{"formula": "oxygen vacancy complexed with NH in the vicinity of the SiO2/InGaZnO4 interface (both amorphous, model 2)", "case": "0.5 Å from interface 2 on the amorphous InGaZnO4 side", "xc": "HSE06", "remark": "one site in one model; the passivant doesn't stay bonded at the defect", "net spin moment (charge state +2) [μB]": 0.00}
{"formula": "substitutional Ge on the Se site in freestanding 2H-WSe2 monolayer", "xc": "HSE06", "remark": "such sites, shapes and spins missed their lab check", "net spin moment (charge +1) [μB]": 1, "distance from the Ge atom to its nearest neighbour, W (charge +1) [Å]": 2.82, "Bader charge of the Ge atom (charge +1) [e]": 0.23, "net spin moment (charge 0) [μB]": 0.0, "distance from the Ge atom to its nearest neighbour, W (charge 0) [Å]": 2.45, "Bader charge of the Ge atom (charge 0) [e]": 0.06}